Computed values

- anatase (TiO2), Cu-on-Ti substitution (CuTi), charge +1, spin 2, about Cs symmetry, nucleus: Cu with 6 O at 1.94 to 2.04 Å, part of the defect and with the most spin: PBEsol on HSE06 geometries (remark: not checked against measurements; a lower, rearranged state exists) copper-63 quadrupolar coupling constant 9.15 MHz
- C (space group Fd-3m), substitutional Cu dopant (CuC), charge -2, spin 1/2, about Cs symmetry, nucleus: Cu with 6 C at 1.78 to 2.49 Å, part of the defect and with the most spin: DD-PBE0 on HSE06 geometries (remark: not checked against measurements) copper-63 quadrupolar coupling constant -138 MHz
- monoclinic ZrO2 (space group P21/c), Cu on Zr's site, charge +1, spin 1, about C1 symmetry, nucleus: Cu with 4 O at 1.80 to 1.84 Å, part of the defect, 1.84 Å from the atom with the most spin: DD-PBE0 on HSE06 geometries (remark: not checked against measurements; a lower, rearranged state exists) copper-63 quadrupolar coupling constant 92.4 MHz
- zinc-blende SiGe, Cu at an interstitial site (Cu_{i}), an ordered alloy, charge 0, spin 1/2, about Td symmetry, nucleus: Cu with 4 Si at 2.45 Å and 6 Ge at 2.80 to 2.81 Å, part of the defect and with the most spin: PBEsol on HSE06 geometries (remark: not checked against measurements; probably depends on the cell's size) copper-63 quadrupolar coupling constant 0.00 MHz
- α-quartz SiO2 (space group P3221), C on Si's site next to interstitial Cu, charge +2, spin 1/2, about C1 symmetry, nucleus: Cu with 3 O at 1.80 to 2.14 Å and 1 Si at 2.61 Å, part of the defect and with the most spin: hybrid DFT (HSE06) (remark: not checked against measurements) copper-63 quadrupolar coupling constant 56.0 MHz, asymmetry of the EFG tensor 0.86
- monoclinic HfO2 (space group P21/c), Cu-on-Hf substitution (CuHf), charge +1, spin 1, about C1 symmetry, nucleus: Cu with 4 O at 1.80 to 1.84 Å, part of the defect, 1.84 Å from the atom with the most spin: DD-PBE0 on HSE06 geometries (remark: not checked against measurements; a lower, rearranged state exists; the ground state is unsure) copper-63 quadrupolar coupling constant 95.8 MHz
- HfZrO4 (space group Pc), Cu-on-Hf substitution (CuHf), polar orthorhombic phase, Hf and Zr in alternate (001) planes, charge -1, spin 1, about C1 symmetry, nucleus: Cu with 5 O at 1.93 to 2.09 Å, part of the defect and with the most spin: r2SCAN on HSE06 geometries (remark: not checked against measurements) copper-63 quadrupolar coupling constant -15.6 MHz
- ZnO, Cu–H defect pair (Cu_{Zn}–H_{i}), charge +1, spin 1/2, about Cs symmetry, nucleus: Cu with 3 O at 1.84 to 1.90 Å and 1 H at 1.99 Å, part of the defect and with the most spin: DD-PBE0 on HSE06 geometries (remark: not checked against measurements; rough, as it's sensitive to the k-mesh) copper-63 quadrupolar coupling constant 29.5 MHz
- β-Ga2O3, Cu-on-Ga substitution (CuGa), charge 0, spin 1, on the Ga site with 6 O at a mean 2.00 Å, about Cs symmetry, nucleus: Cu with 6 O at 1.94 to 2.05 Å, part of the defect and with the most spin: PBEsol on HSE06 geometries (remark: not checked against measurements) copper-63 quadrupolar coupling constant 6.35 MHz
- Si, substitutional Cu dopant (CuSi), charge -2, spin 1/2, about Cs symmetry, nucleus: Cu with 4 Si at 2.27 to 2.31 Å, part of the defect, 2.31 Å from the atom with the most spin: hybrid DFT (HSE06) (remark: not checked against measurements) copper-63 quadrupolar coupling constant -51.4 MHz, asymmetry of the EFG tensor 0.29
- bixbyite In2O3 (space group Ia-3), Cu-on-In substitution (CuIn), charge 0, spin 1, on the In site with 6 O at a mean 2.18 Å, about S6 symmetry, nucleus: Cu with 6 O at 2.05 to 2.06 Å, part of the defect and with the most spin: hybrid DFT (HSE06) (remark: not checked against measurements) copper-63 quadrupolar coupling constant 4.79 MHz, asymmetry of the EFG tensor 0.00
- alpha-Al2O3 (space group R-3c), Cu-on-Al substitution (CuAl), charge -1, spin 1/2, about C1 symmetry, nucleus: Cu with 6 O at 1.92 to 2.16 Å, part of the defect and with the most spin: r2SCAN on HSE06 geometries (remark: not checked against measurements) copper-63 quadrupolar coupling constant -142 MHz
- Si2N2O (space group Cmc21), Cu on Si's site, charge 0, spin 3/2, about C1 symmetry, nucleus: Cu with 1 O at 1.81 Å and 3 N at 1.87 to 1.89 Å, part of the defect and with the most spin: hybrid DFT (HSE06) (remark: not checked against measurements) copper-63 quadrupolar coupling constant 50.7 MHz, asymmetry of the EFG tensor 0.38
- tetragonal SrTiO3 (space group I4/mcm), Cu on Ti's site, charge -1, spin 1, about C1 symmetry, nucleus: Cu with 6 O at 1.97 to 2.00 Å, part of the defect and with the most spin: r2SCAN on HSE06 geometries (remark: not checked against measurements; some of the distortion may be the host's own) copper-63 quadrupolar coupling constant 1.42 MHz